Calculated properties

HISS gives a pair made of a N substitutional on O and an O vacancy in beta-Ga2O3 (C2/m) (O sites: CN = 3 to Ga, d_avg = 1.91 Å, and CN = 4 to Ga, d_avg = 2.01 Å, M = 0 μB (q = +1), 1 μB (q = 0), metastable at q = +1) (remark: one charge is never the lowest (negative U); one vibration describes it poorly; the host also self-traps holes; such values missed their lab check) an emission width at 0 K (hole capture at charge 0) of 0.51 eV. DFT-HSE06 predicts that a pair made of a Si substitutional on La and an O interstitial in hexagonal La2O3 (P-3m1) (charge 0, spin 1/2, about C1 symmetry, nucleus: O with 1 Si at 1.65 Å and 3 La at 2.59 to 3.15 Å, part of the defect, 2.2 Å from the atom with the most spin) (remark: this charge is never the stable one) has an isotropic ¹⁷O hyperfine coupling a of -70.2 MHz, an axial ¹⁷O hyperfine coupling b (A∥ = a + 2b) of -66.6 MHz, a quadrupole coupling eQVzz/h of ¹⁷O of -5.80 MHz, a field-gradient asymmetry η of 0.81, a net spin on the atom (in its Voronoi cell) of 0.403 electrons and a net s spin on the atom (in its PAW sphere) of 0.011 electrons. r2SCAN on HSE06 geometries gives a pair made of an Al substitutional on Zr and a W substitutional on Hf in ordered Hf0.5Zr0.5O2 (Pc) (polar orthorhombic phase, Hf and Zr in alternate (001) planes, charge -2, spin 3/2, about C1 symmetry, nucleus: O with 1 Hf at 2.10 Å, 1 W at 2.10 Å and 1 Zr at 2.11 Å, 2.1 Å from the atom with the most spin) (remark: in a test radical the isotropic part was over 25% off the all-electron value) an isotropic ¹⁷O hyperfine coupling a of -1.71 MHz and an axial ¹⁷O hyperfine coupling b (A∥ = a + 2b) of 1.20 MHz. DFT-HSE06 predicts that a Ru substitutional on Ga in zinc-blende AsGa (lowest-energy structure taken separately for each charge) has a transition level above valence band (+1/0) of 0.67 eV, a pressure coefficient of the transition level's height above the valence band (+1/0) of -4 meV/GPa and a pressure coefficient of the transition level's depth below the conduction band (+1/0) of 121 meV/GPa. RPBE-D3//r2SCAN+rVV10 predicts that InMe3 adsorbed on bare anatase TiO2(001) (coverage 0.78 per nm², reacted: split into InCH3 (on O) and 2 × CH3 (on Ti), 2 In-C bonds opened) (remark: not checked against measurements; the real surface's reconstruction is left out; the surface is metastable, as it has a lower form; other products may be lower) has a reactive adsorption energy from the gas (negative if exothermic) of -2.13 eV. PBEsol on rescaled r2SCAN geometries predicts that a freestanding 1.3 nm thick membrane with (0001) surface orientation, made of NTa (P-6m2) (9 atomic planes, Ta termination on each side, ordered N adsorption on the top surface at 6.7 atoms nm⁻², [11-20] transport at 300 K) (remark: not checked against measurements; a slightly lower magnetic state may exist) has a ballistic conductance per width of 7.93 G₀/nm, a ballistic conductance per cross-sectional area of 0.475 ×10¹⁵ S/m², a ratio to the bulk's ballistic conductance per area of 10.2 and a ratio to the bulk's conductivity (at the same constant relaxation time) of 9.39. PBEsol on HSE06 geometries gives Si on Zr's site next to Si on Zr's site in monoclinic ZrO2 (P21/c) (charge +1, spin 1/2, about C1 symmetry, nucleus: O with 2 Si at 1.66 to 1.88 Å and 1 Zr at 2.37 Å, 4.26 Å from the atom with the most spin) (remark: the sign means little, as η is near 1) a quadrupole coupling eQVzz/h of ¹⁷O of -3.90 MHz. DFT-PBEsol predicts that the band of the antisymmetric In-C stretch of CH3 bonded to In (one mode per cell) at the reacting site after the step InMe3 → InMe2* + Me* on clean Rh(111) (lateral cell size 1.0 nm²) (remark: the product may have lower forms) has a mean length of the stretching bonds of 2.173 Å. DFT-PBEsol gives polar orthorhombic (Pca21) Hf0.5Zr0.5O2 with Mg on 3.12% of the cation sites and compensating vacancies on 1.56% of the O sites (epitaxial constraint: polar phase (001), biaxial strain +3%, orientation of lowest energy for this phase, 1 SQS, Zr16Hf15MgO63) (remark: not checked against measurements) a shortest edge of the pseudocubic cell of 4.945 Å, a middle edge of the pseudocubic cell of 5.184 Å and a longest edge of the pseudocubic cell of 5.391 Å. r2SCAN ΔSCF on HSE06 geometries predicts that an O atom (bonded to 1 Ga at 2.00 Å and 3 Hf at 2.10 to 2.31 Å; 2.4 Å from the defect's centre; 1.5 Å into the amorphous HfO2 from the interface) at an O vacancy (charge 0; 2.0 Å into the amorphous HfO2 from the interface) in a stack of amorphous HfO2/amorphous InGa3Zn2O8 heterostructure (remark: atoms' shifts narrowly missed their lab check; one small model of the interface; this charge may be bound only by the small cell) has a core-level O 1s binding-energy shift (relative to the same atom without the defect) of 0.04 eV. r2SCAN+rVV10 predicts that the reaction H* + H* → H2(g) (recombinative desorption) at two top atoms that face each other across a trough (Al-H and N-H) on otherwise clean AlN(10-10) (1.23 nm² cell) (remark: not checked against measurements) has a reaction energy (to the separated products) of 1.38 eV, a reaction energy (to the adsorbed products, before desorption) of 1.10 eV and a desorption energy of the gaseous product of 0.28 eV. DFT-r2SCAN predicts that a pair made of a B substitutional on C and the F interstitial in 4H-CSi (4H polytype, charge +1, Cs symmetry, local vibrational mode: the highest of 2, mainly a stretch of F-B) (remark: may lie within the host's longitudinal optical band) has a harmonic wavenumber of 1009 cm-1 and a harmonic wavenumber (¹⁰B in place of ¹¹B at the defect's B) of 1032 cm-1. DFT-r2SCAN gives a pair made of an Al substitutional on Si and antisite Si on the N sublattice in β-N4Si3 (N sublattice position coordinated by 3 Si atoms, mean separation 1.73 Å, total spin magnetization 1 μB (charge state +3), 0 μB (charge state +2), metastable state of the +2 defect) (remark: one charge is never the lowest (negative U)) a mass-weighted displacement ΔQ between the charge states (+3/+2) of 1.92 amu^½ Å and a largest displacement of an atom between the charge states (+3/+2) of 0.26 Å. harmonic transition-state theory on RPBE//rev-vdW-DF2 predicts that the reaction CH3CH2CH3* → CH3CH2CH2* + H* on Al/Cu-terminated η2-CuAl(001) (axes b < c < a) (remark: the reactant is unbound in this method, so this means little) has a log10 of the forward rate constant in s⁻¹ (200 °C) of -2.7, a log10 of the forward rate constant in s⁻¹ (300 °C) of -0.1 and a log10 of the forward rate constant in s⁻¹ (400 °C) of 1.6. r2SCAN on HSE06 geometries predicts that Hf on Y's site in cubic Y2O3 (Ia-3) (charge 0, spin 1/2, on the Y site with 6 O at a mean 2.28 Å, about C1 symmetry, nucleus: Y with 6 O at 2.23 to 2.43 Å, with the most spin) has a net spin on the atom (in its Voronoi cell) of 0.163 electrons. DD-r2SCAN gives a vanadium substitutional on Ge in rutile GeO2 (lowest-energy structure taken separately for each charge) (remark: the supercell may bias an open shell's anisotropy; not checked against measurements) a slope of the formation energy with tensile biaxial strain in the (001) plane (charge 0) of -6 meV/% and a slope of the formation energy with tensile strain under uniaxial stress along [100] (charge 0) of -2 meV/%. harmonic transition-state theory on RPBE//rev-vdW-DF2 gives the surface reaction Al(C2H5)3F_ads → Al(C2H5)2F_ads + C2H5_ads at the Al/Ru-terminated (110) surface of RuAl (remark: a bond is so stretched that an adsorbate may be little more than its pieces) a log10 of the forward rate constant in s⁻¹ (200 °C) of 12.7, a log10 of the forward rate constant in s⁻¹ (300 °C) of 12.7 and a log10 of the forward rate constant in s⁻¹ (400 °C) of 12.7. HSE06-D3(BJ)//r2SCAN+rVV10 with a ωB97M-V cluster correction gives the etch step (*NH)SiF(CH3)2 + HCl(g) → *NH2 + SiClF(CH3)2(g) (HCl breaking the last Si-N back bond) on α-cristobalite SiO2(101) surface with 4.9 single silanols/nm² (periodic slab with a lateral area of 1.63 nm²) (remark: not checked against measurements) a reaction energy (from the separated reactants to the separated products) of 0.02 eV, a reaction energy (from the separated reactants to the adsorbed products, before desorption) of -0.49 eV and a desorption energy of the gaseous product of 0.50 eV. DFT-r2SCAN predicts that a W substitutional on Si in Ni2Si (Pnma) (chemical-potential range limited by precipitation of the pure elements or by vacancies forming spontaneously, without other compounds as competing phases) (remark: not checked against measurements) has a solution energy (Ni-rich, W from bulk W) of 1.35 eV and a solution energy (Si-rich, W from bulk W) of 2.93 eV. G0W0@ωB97X-D3(BJ)//ωB97X-D3(BJ) gives gaseous PtCl4 (name: platinum tetrachloride) (remark: not checked against measurements) a binding energy of occupied level 19 (counted from the highest, with levels of like energy grouped) of 25.2 eV, a binding energy of occupied level 20 (counted from the highest, with levels of like energy grouped) of 25.3 eV and a binding energy of occupied level 21 (counted from the highest, with levels of like energy grouped) of 26.0 eV. ωB97M-V/SMD//B3LYP-D4 gives the rupture of the Si–N bond of SiH(OH)2-NHSiH3 (a molecular model of silicon nitride) by the HF2⁻ anion together with the NH4⁺ cation in water (1 M pre-complexed etchant, +3 explicit H2O, associative route) (remark: this method missed its lab check; the change with temperature is unreliable; ωB97M-V's Si-N barriers are far below those from measured etch rates) a Gibbs energy barrier at 80 °C (largest rise from the reactants or any minimum reached first) of 60.5 kJ/mol and a log10 of the Eyring rate per bond in s⁻¹ (80 °C, 1 mol/L of preassociated etchant) of 3.9. harmonic transition-state theory on rev-vdW-DF2 predicts that the reaction Co(Me-amd)2* + H* → Co(Me-amd)* + HMe-amd* on Si-terminated CoSi2(111) precovered with 8.1 H per nm² (1.49 nm² cell, HMe-amd: N,N'-dimethylacetamidine, Me-amd: N,N'-dimethylacetamidinate) (remark: this method missed its lab check on clean surfaces' barriers; it may split as it lands; the layer has a lower arrangement that the search missed; may be too fast, as any rise to the separated fragments isn't counted) has a log10 of the forward rate constant in s⁻¹ (200 °C, per site at unit coverages) of 0.0, a log10 of the forward rate constant in s⁻¹ (300 °C, per site at unit coverages) of 2.3 and a log10 of the forward rate constant in s⁻¹ (400 °C, per site at unit coverages) of 3.9. harmonic transition-state theory on RPBE//rev-vdW-DF2 gives the reaction NH3* + F* → NH2* + HF* on Ru(0001) precovered with 13.8 O per nm² (simulation cell of 1.02 nm² in the surface plane) (remark: the layer rearranges into a higher form than its reference, and a lower one may exist) a log10 of the forward rate constant in s⁻¹ (200 °C, per site at unit coverages) of 10.1, a log10 of the forward rate constant in s⁻¹ (300 °C, per site at unit coverages) of 10.5, a log10 of the forward rate constant in s⁻¹ (400 °C, per site at unit coverages) of 10.8 and a log10 of the backward rate constant in s⁻¹ (300 °C, per site at unit coverages) of 5.0. DFT-PBEsol gives ZrO2 (monoclinic, P21/c) with anion-site fractions of 3.12% N and 3.12% Cl (Zr32O60N2Cl2 periodic cell, no epitaxial constraint, relaxed lattice) (remark: not checked against measurements) a shortest edge of the pseudocubic cell of 5.163 Å, a middle edge of the pseudocubic cell of 5.256 Å and a longest edge of the pseudocubic cell of 5.291 Å. BEEF-vdW on rescaled rev-vdW-DF2 geometries gives one magnesium atom incorporated substitutionally on the titanium sublattice 1.0 Å beneath the C49-TiSi2(021) surface terminated by silicon (a < c < b axis convention, Mg leaves the site on relaxation) (remark: the same calculation in rev-vdW-DF2 missed its lab check on pure metals; the real surface would probably be partly covered by its own adatoms) a substitution energy (Mg taken from solid Mg, Ti returned to solid Ti) of 1.67 eV and a segregation energy (from the like site 4.5 Å deep, negative if this site is favored) of -1.25 eV. r2SCAN-D4/SMD//B3LYP-D4 with 12 explicit outer waters predicts that the aqueous complexation reaction [Ce(H2O)8]³⁺ + C6H4NO2⁻ = [Ce(C6H4NO2)(H2O)7]²⁺ + H2O (ligand, in any protonation state: picolinate) (remark: the same calculation in ωB97M-V/SMD missed its lab check; the method's mean absolute error on like measurements is 2.9 log units; Ce's f orbital was held fixed, which can move it by several kJ/mol) has a log10 of the binding constant at 25 °C of 5.9. r2SCAN+rVV10 gives the etch step SOCl2(g) → 2 Cl (each on 1 W) + SO (on 1 O) (SOCl2 breaking its S-Cl bond) on clean m-WO3(001) (lateral cell area of 1.08 nm²) a Bader charge of the reacting W atom at the transition state of 3.12 e, a Bader charge of the reacting O atom at the transition state of -0.91 e, a Bader charge of the reacting S atom at the transition state of 1.93 e and a Bader charge of the reacting Cl atom at the transition state of -0.56 e. DFT-r2SCAN predicts that cleavage along a (10-10) plane decorated with Cu interstitials in GaN (P6_3mc) (WZ structure, 1 Cu per 4 primitive 2D cells (1.51 per nm²), cell charge q = 0, layer spacing at the cut 1.84 Å, Ga and N outermost on each face, Cu in the still intact crystal) (remark: on a k-mesh that may miss the band edges) has a calculated band gap (with any defect levels) of 0.00 eV. DFT-PBEsol predicts that the band of the O-H stretch of weakly hydrogen-bonded OH bonded to Ga and In (one mode per cell) at the reacting site after the step O-H* + O-Si(SiCl3)Cl2* → (O)2Si(SiCl3)Cl* + HCl (earlier: Si2Cl6 binds at O-H and loses Cl as HCl; SiCl3 = trichlorosilyl) on OH-terminated amorphous InGaZnO4 (6.9 OH nm⁻²) (lateral cell size 1.2 nm²) (remark: one small patch, and a learned potential made the glass; another conformer than in r2SCAN+rVV10; the product may have lower forms) has a mean length of the stretching bonds of 0.977 Å. DFT-r2SCAN predicts that a pair made of a Ca substitutional on Al and a Hf substitutional on Al in α-Al2O3 (R-3c) (charge 0, atom: Ca with 6 O at 2.06 to 2.36 Å, part of the defect) has a Bader charge of Ca (ground state) of 1.49 e. RPBE predicts that B diffusion along the Σ19 (116)[1-10] symmetric tilt grain boundary in bcc Mo (remark: the same calculation in r2SCAN missed its lab check) has an energy of the substitutional B above the most stable state of B there of 0.59 eV and an energy of the interstitial B above the most stable state of B there of 0.00 eV. PBEsol on HSE06 geometries gives a pair made of a Si substitutional on Hf and a Sr substitutional on Hf in baddeleyite-type HfO2 (q = -1, S = 1/2, approximately C1 symmetry) (remark: this charge is never the stable one) a net spin on all the Hf atoms of -0.01 electrons, a net spin on all the O atoms of 1.01 electrons, a net spin on all the Si atoms of 0.00 electrons and a net spin on all the Sr atoms of 0.01 electrons.